Simulation summary

DFT (PBE) predicts that Ba2ZrRuO6 [Fm-3m, #225] (at 1.5 GPa) has a net moment of 0.20 μB/atom.
DFT (PBE) gives Ag7In3 [P3m1, #156] (-0.8% uniaxial strain along [0001]) a density of states within about 0.2 eV of the Fermi level of 0.351 states/eV per atom.
WC predicts that Rb2CaH4 [I4/mmm, #139] (-3% biaxial strain in the (110) plane) has a hole mass (harmonic mean over directions) of 1.250 m_e, an energy relative to the unstrained cell of 5.227 meV/atom and a mean in-plane stress, positive in tension of -1.440 GPa.
DFT (PBE) gives MgCo6Ge2Si4 [P6/mmm, #191] a largest spin moment on one atom of 0.000 μB.
DFT (PBE) predicts that Pt5HgP [P4/mmm, #123] (+3.6% biaxial strain in the (001) plane, other dimensions held) has a mean distance to the nearest neighbour of 2.619 Å, a shortest distance from Pt to its first shell of neighbours of 2.503 Å and a longest distance from Pt to its first shell of neighbours of 3.007 Å.
DFT (LDA) gives CuCr2S4 [P2/m, #10] a density of states within about 0.2 eV of the Fermi level of 0.582 states/eV per atom, a spin polarisation near the Fermi level of 87.29 % and a largest spin moment on one atom of 2.602 μB.
DFT (PBE) gives Na2ReMoO6 [R-3] (+2.4% shear strain between [1-100] and [0001]) a mean distance to the nearest neighbour of 2.076 Å, a shortest distance from Re to its first shell of neighbours of 1.926 Å and a longest distance from Re to its first shell of neighbours of 1.951 Å.
DFT (LDA) gives Ti2HgC2 [P4mm, #99] a density of states within about 0.2 eV of the Fermi level of 0.326 states/eV per atom.